Q: What does PW91 give for a sheet of ZrSe2?
A: The calculated electronic band gap is 0.55 eV.

Q: What does PBE0@PBE give for Ge2SiN4 (Cc) (-4.5% biaxial strain in the (010) plane)?
A: The calculated electronic band gap is 4.84 eV.

Task: estimate the GW (G₀W₀@PBE) result for LaTaO4 (I-4m2).
Answer: calculated electronic band gap 3.71 eV

Task: estimate the HSE06@PBE result for LaLuTa2O8 (C2) (-1.2% biaxial strain in the (100) plane).
Answer: calculated electronic band gap 5.87 eV

Task: estimate the hybrid DFT (HSE06) result for W2SSe3 (P-6m2).
Answer: calculated electronic band gap 1.12 eV

Task: estimate the hybrid DFT (HSE06) result for cubic CsNaMnH6 (F-43m) (remark: doubtful: the step to a band edge, which was taken from another method's bands, may not hold here).
Answer: calculated electronic band gap 4.37 eV

Q: What does GLLB-SC give for GeSiO4 (C2221) (+1% uniaxial strain along [001])?
A: The calculated electronic band gap is 7.72 eV.

Measurements on Si0.5Ge0.5 (alloy, amorphous) find an optical gap of 1.43 eV (film, hydrogenated a-Si,Ge:H, about 50 at.% Ge, magnetron sputtered, Tauc plot).
Task: estimate the HSE06@PBE result for trigonal ordered Si0.5Ge0.5 (P3m1) (uniaxially strained by +0.5% along [1-100]).
Answer: calculated electronic band gap 0.86 eV

In experiments on unstrained CuBr (zinc blende, F-43m), the band gap is 2.91 eV (300 K).
Q: What does HSE06+D3(BJ) give for CuBr (F-43m) (on the lattice of CuCl)?
A: The calculated electronic band gap is 2.34 eV.

Task: estimate the DFT-LDA result for monoclinic RhCu2Al6 (C2/m) (P = 15 GPa).
Answer: calculated electronic band gap 0.00 eV

Task: estimate the DFT (r2SCAN) result for HfWO5 (Pmm2) (+2% biaxial strain in the (001) plane, other dimensions held).
Answer: calculated electronic band gap 0.55 eV

Q: What does DFT (PBE) give for rhombohedral Al2NP (R3m) (50% unlike-species pairs, Pm ordering)?
A: The calculated electronic band gap is 0.00 eV.